Formula  Symmetry  Case  Theory  Remark  Result
decomposition of adsorbed Al(CH3)ClF to adsorbed AlClF and adsorbed CH3 on Al/Ru-terminated RuAl(110)  -  -  r2SCAN+rVV10//rev-vdW-DF2  the same calculation in rev-vdW-DF2 missed its lab check; the slab's lower magnetic state isn't used  activation barrier from the adsorbed reactant 0.13 eV; energy of the transition state relative to the gas-phase reactant -2.08 eV
unsupported 6-cation-layer ZrO2 (110) slab cleaved from the tetragonal P42/nmc phase  -  indexed on a 3.6 × 3.6 × 5.2 Å cell, with 2 HF taken up on each face per 26 Å² cell  HSE06 on r2SCAN+rVV10 geometries  not checked against measurements; the bare film is only metastable; it may have no barrier to the lower form; only metastable  energy change from the bare film (per HF taken up, negative if favorable) -2.234 eV
binding of I⁻ to [RuI(H2O)5]²⁺ in aqueous solution to form [RuI2(H2O)4]⁺ and H2O  -  -  PBE0-D3(BJ)/SMD//B3LYP-D4 with 12 explicit outer waters  the same calculation in ωB97M-V/SMD missed its lab check; the method's mean absolute error on like measurements is 3.3 log units  log10 of the binding constant at 25 °C 3.2
CH2CHCH2 adsorbed on N/Ti-terminated TiN(100)  -  -  RPBE//rev-vdW-DF2  the same calculation in rev-vdW-DF2 missed its lab check  formation energy (against CH4(g) and H2(g)) 3.47 eV
C  Fd-3m  Mg on C's site next to a vacancy of C, charge +1, spin 3/2, about C2h symmetry, nucleus: Mg with 6 C at 2.09 to 2.10 Å, part of the defect, 2.1 Å from the atom with the most spin  HSE06  a state with opposed spins is lower; the ground state is unsure; the isotropic part lacks core polarization  principal ²⁵Mg hyperfine value (smallest in size) 7.89 MHz; principal ²⁵Mg hyperfine value (middle in size) 8.25 MHz; principal ²⁵Mg hyperfine value (largest in size) 13.6 MHz
reactant complex of the gas-phase reaction Hf(CH3CH(CH3)O)4 + SiH3NHSiH3 → Hf(CH3CH(CH3)O)3(N(SiH3)2) + CH3CH(CH3)OH  -  singlet; second reactant: a molecular model of an imide bridge; surface modeled: silicon nitride  ωB97X-D3(BJ)  -  Hf-O distance (bond that the reaction breaks) 1.98 Å; Hf-O Mayer bond order (bond that the reaction breaks) 0.95; H-N distance (bond that the reaction breaks) 1.02 Å; H-N Mayer bond order (bond that the reaction breaks) 0.89; Hf-N distance (bond that the reaction forms) 2.43 Å; Hf-N Mayer bond order (bond that the reaction forms) 0.29
Lu2Ni2In  Cmmm, #65  with the a axis shorter than b  PBEsol  not checked against measurements  squared Drude plasma energy (along a) 29.6 eV²; squared Drude plasma energy (along b) 8.73 eV²; squared Drude plasma energy (along c) 26.7 eV²
AlH(CH3)2* → AlH(CH3)* + CH3* on Cl-precovered (5.9 nm⁻²) Al/Rh-terminated RhAl(110)  -  1.01 nm² cell  RPBE//rev-vdW-DF2  a bond is so stretched that an adsorbate may be little more than its pieces; the layer rearranges into a higher form than its reference, and a lower one may exist; it may split as it lands; no saddle, and the path may rise further  energy of the proposed path's top above the adsorbed reactant 0.41 eV
Si(110) with a single hydrogen atom chemisorbed on each first-layer silicon atom  -  etch step (*Si)(*SiH)SiF2 + F(g) → (*Si)SiF3 + *SiH• (F• breaking the Si-Si chain bond; once the site has reacted with 1 HF), 1.25 nm² cell  HSE06-D3(BJ)//r2SCAN+rVV10  its k-points omit Γ, so the gap may be too wide  theoretical gap of the thin slab with its surface states (before the step) 2.49 eV; highest occupied level of the slab (before the step, relative to vacuum) -5.75 eV; lowest unoccupied level of the slab (before the step, relative to vacuum) -3.26 eV
oxygen interstitial (O_i) in amorphous In-Ga oxide with In:Ga = 1:5  -  at a site where it rests at charge 0 as a peroxide ion, with O bonded to Ga at 1.97 Å, Ga at 2.01 Å, and O bonded to Ga at 1.95 Å, In at 2.23 Å  HSE06 (relaxed in HSE06)  a learned potential made the glass; not checked against measurements, and a related check on crystals missed; one site in one model  effective correlation energy U -1.20 eV
CuAl2  I4/mcm  randomly placed Ru atoms on Cu sites, 2.9 per 100 lattice sites, or 9% of the Cu sites  PBEsol  -  density 4.59 g/cm³; volume change from the perfect crystal with as many sites (uncertain by 0.5 points or more) 0.6 %
rutile SnO2  P42/mnm  In on Sn's site next to Nb on Sn's site, charge +1, spin 1/2, about Cs symmetry, nucleus: Sn with 6 O at 2.06 to 2.08 Å, 3.7 Å from the atom with the most spin  r2SCAN on HSE06 geometries  the isotropic part lacks core polarization  isotropic ¹¹⁹Sn hyperfine coupling a 24.6 MHz; axial ¹¹⁹Sn hyperfine coupling b (A∥ = a + 2b) -0.39 MHz
w-aluminium nitride  -  C_N-C_N pair, charge +1, spin 1/2, about Cs symmetry, nucleus: Al with 3 N at 1.86 to 1.91 Å and 1 C at 2.16 Å, 2.16 Å from the atom with the most spin, mean of 2 alike  r2SCAN on HSE06 geometries  this charge is never the stable one  quadrupole coupling eQVzz/h of ²⁷Al 7.68 MHz; net spin on the atom (in its Voronoi cell) 0.054 electrons
h-boron nitride  P6_3/mmc, #194  C_N-C_N pair, at the measured lattice, charge +1, spin 1/2, about C2v symmetry, nucleus: C with 3 B at 1.51 to 1.54 Å, part of the defect and with the most spin, mean of 2 alike  PBEsol on HSE06 geometries  -  isotropic ¹³C hyperfine coupling a 8.31 MHz; axial ¹³C hyperfine coupling b (A∥ = a + 2b) 16.5 MHz; net spin on the atom (in its Voronoi cell) 0.186 electrons
zero-bias MIM junction of FE Hf0.5Zr0.5O2(001) (Pca2_1) with W(110) on both sides  -  8 cation planes thick, ordered alloy, bcc W strained to fit the film, single domain, polarization counted from cubic fluorite, with Sn in place of all the outermost cations at its top interface, polarized away from the top interface, at the interface that the polarization points toward  r2SCAN+rVV10  not checked against measurements; an interface reacted  distance from the film's outermost cations to the electrode's first plane 2.58 Å; buckling of the electrode's first plane 0.34 Å; Bader charge of the nearer half of the electrode 0.07 e/nm²; mean Bader charge of the film's outermost O -1.26 e; greatest height of the film's O beyond its outermost cations 0.94 Å
non-crystalline Al2O3 on the (-201) plane of beta-phase Ga2O3  -  O atom (bonded to 1 H at 0.96 Å and 3 Ga at 2.02 to 2.10 Å; bonded to the added H; 1.4 Å into the β-Ga2O3 from the interface) at an O vacancy with added 2 H (charge +2; 0.6 Å into the amorphous Al2O3 from the interface) in a stack  r2SCAN ΔSCF on HSE06 geometries  atoms' shifts narrowly missed their lab check; one small model of the interface; the glass has partly ordered; atoms move off their sites  core-level O 1s binding-energy shift (relative to the mean line inside the β-Ga2O3 without the defect) 1.99 eV
the reaction Hf(Cp)* → Hf(cyclo[CCHCHCHCH])* + H* on Hf/N-terminated HfN(100)  -  -  optB88-vdW//rev-vdW-DF2  this method puts whole depositions too far uphill  reaction energy (each species adsorbed separately) -0.17 eV
clean GaAs(110)  -  reaction InCl(g) → InCl* (adsorption of a growth species), 1.35 nm² cell  RPBE//r2SCAN+rVV10  not checked against measurements  adsorption energy (negative if bound) -0.51 eV
ferroelectric orthorhombic hafnium(IV) oxide  -  Y_Hf-C_O pair, in its lowest form at each charge  r2SCAN  not checked against measurements  relaxation volume (charge -1, Fermi level at the valence band top) 10.9 Å³; relaxation volume (charge -1, Fermi level at the conduction band bottom) 9.1 Å³; slope of the formation energy with tensile biaxial strain in the (001) plane (charge -1, Fermi level at the valence band top) -98 meV/%; slope of the formation energy with tensile strain under uniaxial stress along [100] (charge -1, Fermi level at the valence band top) -66 meV/%
tungsten silicide  I4/mmm, #139  point defect Nb_W, rich limits set by the pure elements or spontaneous vacancies, ignoring other compounds  optB86b-vdW on r2SCAN geometries  not checked against measurements; may not be converged with the cell's size  solution energy (W-rich, Nb from bulk Nb) -0.52 eV; solution energy (Si-rich, Nb from bulk Nb) -1.45 eV
germanium-doped AlSb (F-43m) with a dopant concentration of 5.4×10²⁰ atoms/cm³ (3.12% of the antimony replaced)  -  periodic array of neutral dopants, at the undoped r2SCAN+rVV10 lattice, no spin-orbit coupling  r2SCAN  not checked against measurements  number of free holes per dopant 1
beta-Si3N4  P63/m  interstitial Ir, charge 0, spin 1/2, about C1 symmetry, nucleus: Si with 4 N at 1.73 to 1.75 Å, 3.18 Å from the atom with the most spin  HSE06  the isotropic part lacks core polarization  isotropic ²⁹Si hyperfine coupling a 1.83 MHz; axial ²⁹Si hyperfine coupling b (A∥ = a + 2b) -0.47 MHz
aqueous scission of the Si-Si bond in Si(OH)F-Si by F⁻ together with NH4⁺ on the edge of a 10-atom silicon cage terminated with H, a cluster model of Si (100)  -  3 further explicit waters, etchant at 1 mol/L, its parts already together, associative path  r2SCAN-D4/SMD//B3LYP-D4  this method missed its lab check; the change with temperature is unreliable  log10 of the Eyring rate per bond in s⁻¹ (80 °C, 1 mol/L of preassociated etchant) 6.9
fluorinated monoclinic HfO2(-111), with 18.3 F per nm²  -  reaction Hf* + 4 F* + 2 CO(g) → Hf vacancy + HfF4(CO)2(g) at a top Hf atom (originally bonded to 6 F; already out on the surface, 6.3 Å from its lattice site), in a rebuilt form of the surface, 1.31 nm² cell  RPBE//r2SCAN+rVV10  not checked against measurements; the surface has many rebuilt forms, and lower ones may exist; the surface is metastable, as it has a lower form  overall reaction energy per atom removed 0.75 eV
isolated Co adatom on 2 ML of pseudomorphic Mo on Ru(0001)  -  -  transition-state theory on PBEsol with r2SCAN+rVV10's prefactor  not checked against measurements; functionals disagree on its spin; the added element's arrangement is assumed  rate per path of hopping in the easiest direction (25 °C) 8e+07 s⁻¹; rate per path of hopping in the easiest direction (100 °C) 6.1e+08 s⁻¹; rate per path of hopping in the easiest direction (250 °C) 6.2e+09 s⁻¹; rate per path of hopping in the easiest direction (400 °C) 2.2e+10 s⁻¹
2H-tungsten(IV) sulfide  P6_3/mmc, #194  N_S-C_S pair, 2H polytype, at the measured lattice, charge -1, C3v symmetry  HSE06  -  bond length C-N (at the defect) 1.611 Å
reaction NH3* → NH2* + H* on Ru/Si-terminated CsCl-type RuSi(110) precovered with 10.3 Si per nm²  -  0.97 nm² cell  rev-vdW-DF2  not checked against measurements  reaction energy (each species adsorbed separately) -0.28 eV
amorphous In-Ga oxide (In:Ga = 1:2)  -  O atom (of a hydroxyl; neighbours Ga at 2.00 Å (which has 5 O), In at 2.19 Å (5 O), In at 2.40 Å (6 O); H at 0.986 Å; 0.99 Å from the defect) at interstitial H (charge +1; as a hydroxyl; nearest metals Ga at 2.5 Å, In at 2.6 Å, Ga at 2.6 Å, In at 2.7 Å and In at 2.9 Å), 1 eV broadening, energy scale calibrated to ZnO's measured peak  r2SCAN with half a core hole  such values missed their lab check; a learned potential made the glass  onset of the O K-edge absorption (where the cross-section reaches 0.25 Mb) 533.62 eV; centroid of the O K-edge absorption (over 528 to 548 eV) 540.10 eV; peak energy of the O K-edge absorption (1st of 2 peaks) 535.0 eV; peak energy of the O K-edge absorption (2nd of 2 peaks) 540.4 eV
otherwise H-covered Ge(001) with a (2×1) reconstruction  -  reaction SnCl2(g) → SnCl2* (addition to dangling bonds; the Sn atom bridges the two sites) at the two atoms of one dimer (bare Ge and bare Ge), 2.56 nm² cell  transition-state theory on HSE06-D3(BJ)//r2SCAN+rVV10 with a ωB97M-V cluster correction  r2SCAN+rVV10 missed its lab check on barriers; a barrierless path may exist; a lower path may exist  log10 of the rate constant of crossing the barrier in s⁻¹ (from the adsorbed state, 300 °C) 3.6; log10 of the rate constant of crossing the barrier in s⁻¹ (from the adsorbed state, 400 °C) 5.0; log10 of the rate constant of crossing the barrier in s⁻¹ (from the adsorbed state, 500 °C) 6.1
Au  Fm-3m  interstitial C, most stable site, C next to 4 Au, C taken from diamond  RPBE on rescaled r2SCAN geometries  the same calculation in r2SCAN missed its lab check on heats of solution  solution energy (without zero-point energy) 4.09 eV
red copper oxide  Pn-3m, #224  Zn_Cu-Na_Cu pair, charge -1, atom: O with 3 Cu at 1.84 to 1.91 Å, 1 Zn at 2.05 Å and 1 Na at 2.48 Å, 2.1 Å from the defect  r2SCAN  -  Bader charge of O (ground state) -1.16 e; change in the Bader charge of O (from the perfect crystal) -0.06 e
carborundum  P6_3mc, #186  substitutional Ni on the Si site at the Si-core 90° Shockley partial in the basal plane, 4H polytype, Burgers vector 1/3⟨1-100⟩, line along ⟨11-20⟩, glide plane (0001), core structure: glide set, with the single-period reconstruction, one defect per 12.3 Å of line  HSE06 on r2SCAN geometries  not checked against measurements  most stable charge state (at the core, Fermi level at mid-gap) -1 e; most stable charge state (in the bulk, Fermi level at mid-gap) -1 e; transition level above the bulk valence band (+2/+1, at the core) 0.95 eV; transition level above the bulk valence band (+1/0, at the core) 1.02 eV; transition level above the bulk valence band (0/-1, at the core) 1.46 eV; transition level above the bulk valence band (+1/0, in the bulk) 0.40 eV